Simulation summary

Calculations on monoclinic Zn₂CrSbO₆ [#11] with r2SCAN+U shifted to the HSE06 gap yield a refractive index at 589 nm (at 30° from a) of 2.11, a refractive index at 589 nm (along b) of 2.12 and a refractive index at 589 nm (at 30° from c) of 2.13. With r2SCAN+U shifted to the HSE06 gap, we obtain for MnSc2CrO6 [P21/c] a refractive index at 589 nm (at 20° from c) of 2.11, a refractive index at 589 nm (at 13° from a) of 2.30 and a refractive index at 589 nm (along b) of 2.32.